First-principles data

According to r²SCAN with semicore states, a Zn atom (bonded to 4 O at 1.87 to 2.19 Å) (the higher in coupling of 2 such) in InGaZnO4 with an amorphous structure (defect-free, melt-quenched sample 2) (remark: such values missed their lab check; a learned potential made the glass) has a QCC C_Q for Zn-67 of 34.2 MHz.